Computed values

When AgAsSeS (Cc, no. 9) is calculated with DFT (r2SCAN), the ρ is 5.35 g/cm3, the E_hull (compound itself excluded from the hull) is 23 meV atom⁻¹ and the cohesive energy is 2.95 eV per atom.
We ran r²SCAN+rVV10 on FeVO3 (R3c, no. 161) and found that its ρ is 5.21 g/cm3, its E_hull (compound itself excluded from the hull) is 21 meV atom⁻¹, its cohesive energy is 5.90 eV per atom and its total density of states (TDOS) at EF is 0.27 per eV per atom.
We ran r²SCAN+U on CoMn2F6 (P-31m, no. 162) and found that its ρ is 4.25 g/cm3 and its E_hull (compound itself excluded from the hull) is 46 meV atom⁻¹.
We ran DFT (r2SCAN) on Cs2SnI2Cl2 (I4/mmm, no. 139) and found that its ρ is 3.90 g/cm3 and its E_hull (compound itself excluded from the hull) is -14 meV atom⁻¹.
When Y2H5Cl (R3m, no. 160) is calculated with r²SCAN+D4, the ρ is 3.73 g/cm3.
When ZrNbSe4 (P2/m, no. 10) is calculated with r²SCAN+rVV10, the ρ is 5.86 g/cm3, the E_hull (compound itself excluded from the hull) is 59 meV atom⁻¹, the cohesive energy is 5.16 eV per atom and the total density of states (TDOS) at EF is 0.41 per eV per atom.
We ran DFT (r2SCAN) on NaPbFe2O6 (Fm-3m, no. 225) and found that its ρ is 6.80 g/cm3, its cohesive energy is 4.37 eV per atom and its total density of states (TDOS) at EF is 0.228 per eV per atom.
We ran DFT (r2SCAN) on IrPt2B2 (P63/mmc) and found that its ρ is 16.59 g/cm3, its E_hull (compound itself excluded from the hull) is 68 meV atom⁻¹, its cohesive energy is 6.38 eV per atom and its total density of states (TDOS) at EF is 0.29 per eV per atom.